First-principles data

Within PBE, orthorhombic Ca$_3$CdF$_8$ [Cmmm] (ε_[001] = -2%, uniaxial) is found to have a ΔE vs. the undeformed cell of 1.663 meV/atom and an applied uniaxial stress (σ > 0 for tension) of -1.695 GPa. Within PBEsol+D3, rhombohedral BGaP$_2$ [R3m] ((0001) biaxial strain, ε = -4.5%) is found to have a lowest optical phonon frequency at Γ (imaginary shown as negative) of 107.0 1/cm. Within PBEsol, cubic argentous oxide ((001) biaxial strain, ε = +1.6%) is found to have a lowest optical phonon frequency at Γ (imaginary shown as negative) of 41.11 1/cm. monoclinic C$_7$Ta$_4$WZr$_2$ [Cm] was studied in PET-MAD-S 1.6 (machine-learned potential), where its formation energy equals -0.72 eV per atom. Within MACE-MPA-0 (machine-learned potential), CuPt-ordered Ga$_{0.5}$Al$_{0.5}$As (ε_[0001] = -4.5%, uniaxial) is found to have a V/N of 23.0 Å3/atom. monoclinic Nb$_2$O$_{10}$TaV [Pm] was studied in LAK, where its computed direct band gap equals 2.164 eV. rhombohedral O$_{25}$P$_6$Si$_5$ [R$\bar{3}$] ((0001) biaxial strain, ε = +3.6%) was studied in PET-OMat-S (machine-learned potential), where its ΔE vs. the undeformed cell equals 13.00 meV/atom and its average of the two in-plane principal stresses (tension taken as positive) equals 4.813 GPa. Within PBEsol, orthorhombic ordered Sn$_{0.5}$Si$_{0.5}$O$_2$ [C222$_1$] ((001) biaxial strain, ε = +2%) (remark: doubtful) is found to have a hole conductivity effective mass (directional harmonic mean) of 3.856 m₀. orthorhombic Ni$_3$Rh$_5$ [Cmm2] was studied in PBE, where its formation energy equals 0.04 eV per atom. orthorhombic TiW [Cmmm] was studied in PBE, where its lowest optical phonon frequency at Γ (imaginary shown as negative) equals 147.6 1/cm. Within PBEsol, wurtzite InP [P63mc] (+2% biaxial strain in the (0001) plane) is found to have a strain perpendicular to the (0001) plane of -1.089 %. Within PET-MAD-S 1.6 (machine-learned potential), tetragonal FeLiP [P4/nmm] (ε_[001] = -3%, uniaxial) is found to have a V/N of 12.9 Å3/atom. A 2D form of silicon monophosphide (biaxially strained in plane by -1%) was studied in HSE06@PBE, where its computed band gap E$_g$ equals 2.64 eV. orthorhombic ordered GaP$_{0.5}$As$_{0.5}$ [Pmn2$_1$] was studied in LDA, where its computed direct band gap equals 1.130 eV. Experiment gives GaP0.5As0.5 (alloy, F-43m) a smallest direct gap of 2.04 eV (polycrystal, 1e+17 carriers per cm³, 300 K, electroreflectance). Pt3NiSi4 [Pm] (+2% biaxial strain in the (001) plane) was studied in PBEsol, where its longest Ni bond length in the first coordination shell equals 2.864 Å and its strain perpendicular to the (001) plane equals -1.935 %. Within GFN1-xTB (tight binding), orthorhombic ordered AlP$_{0.5}$As$_{0.5}$ [Pmn2$_1$] is found to have a polycrystalline shear modulus in the Voigt-Reuss-Hill approximation of 33.15 GPa, a modulus of elasticity (Hill average) of 85.69 GPa, a VRH Poisson's ratio of 0.292, a Vickers hardness (empirical model) of 5.006 GPa, an aggregate compressional wave velocity V$_P$ of 6.041 km/s and a v$_t$ (polycrystal) of 3.272 km/s. trigonal ordered Cd$_{0.75}$Zn$_{0.25}$Se [P3m1] ([11$\bar{2}$0], [1$\bar{1}$00] shear strain component = +1.5%) was studied in GLLB-SC, where its hole conductivity effective mass (directional harmonic mean) equals 0.319 m₀. rhombohedral Al$_2$GaO$_6$Sc [R3] was studied in GW (G0W0@PBE), where its computed band gap E$_g$ equals 6.23 eV. Within LDA, a sheet of GeSe is found to have an E$_{vac}$ − E$_{VBM}$ of 4.55 eV. rhombohedral ordered PbS$_{0.5}$Se$_{0.5}$ [R$\bar{3}$m] (ε_[1$\bar{1}$00] = -1%, uniaxial) was studied in PBE, where its lattice parameter along the a axis equals 4.292 Å, its unit cell dimension c equals 21.26 Å, its ρ equals 7.673 g cm⁻³, its mean nearest-neighbour (NN) spacing equals 3.027 Å, its min. Pb–1NN distance equals 3.006 Å and its longest Pb bond length in the first coordination shell equals 3.093 Å. Within LDA, tetragonal AgIn [P4/mmm] is found to have a D(E) averaged from about 0.2 eV below to about 0.2 eV above E$_F$ of 0.361 states/eV per atom and a mean Fermi speed of 11.83 10⁵ m/s. tetragonal KLiTe [P4/nmm] ((001) biaxial strain, ε = +3%) was studied in PBEsol, where its lowest optical phonon frequency at Γ (imaginary shown as negative) equals 69.24 1/cm, its one-third of the trace of the high-frequency dielectric tensor equals 4.565, its isotropically averaged refractive index n(λ → ∞) equals 2.136 and its signed birefringence (n$_ε$ − n$_ω$) equals -0.099. FeSi-type cobalt monosilicide (lattice fixed to that of CoGe) was studied in PBEsol, where its mean nearest-neighbour (NN) spacing equals 2.349 Å and its mean distance between the silicon site and the 13 closest atoms equals 2.627 Å. TiCrC2 [R-3m] (-3.6% uniaxial strain along [0001]) was studied in PBE (remark: without LO-TO splitting), where its highest-frequency Γ mode without LO–TO splitting equals 735 1/cm.